## Cu$_{3}$AgRb$_{4}$F$_{12}$ (No. 139)
r²SCAN shifted to the HSE06 gap results
theoretical onset above band gap: 0.06 eV
onset of direct absorption at 10 per μm: 0.59 eV
direct absorption at 589 nm: 13 per μm
efficiency of an ideal solar cell 0.5 μm thick by direct absorption: 12.7 %

## SrCo3(PO4)3 (Imma)
r²SCAN+U shifted to the HSE06 gap results
theoretical onset above band gap: 0.31 eV
onset of direct absorption at 10 per μm: 2.14 eV
direct absorption at 589 nm: 6.2 per μm
efficiency of an ideal solar cell 0.5 μm thick by direct absorption: 22.6 %